First-principles data

## IrO2 in P42/mnm, (110) surface
r2SCAN results
surface energy: 1.78 J/m2

## HfSn2O6 in P42/mnm, (110) surface
r2SCAN results
surface energy: 1.27 J/m2

## Cs₂AgNbS₄ in Fddd, #70, (001) facet
r2SCAN+rVV10 results
surface energy: 0.19 J/m2

## ordered Na₀.₇₅Li₀.₂₅S in P6̄m2, #187, (112̄0) facet
r2SCAN+rVV10 results
surface energy: 0.49 J/m2

## ordered Hf₀.₅Zr₀.₅Co₂B₂ in P4/mmm, #123, (001) facet, no spin
r2SCAN results
surface energy: 2.71 J/m2

## Zr₂CoGe₂ in C2/m, #12, (311̄) facet
r2SCAN results
surface energy: 1.74 J/m2

## Sr₃Al₂P₄ in C2/c, #15, (101) facet
r2SCAN results
surface energy: 0.57 J/m2

## chalcopyrite CdSnSb₂, (001) facet
r2SCAN results
surface energy: 0.52 J/m2